DFT results

1. the reaction Co(CH2CHCH2)(CO)3(g) + 3 HCOOH(g) → Co(s) + 9 CO(g) + 11/2 H2(g): ωB97M-V with measured sublimation enthalpies (remark: this method missed its lab check) reaction enthalpy at 298 K 4.60 eV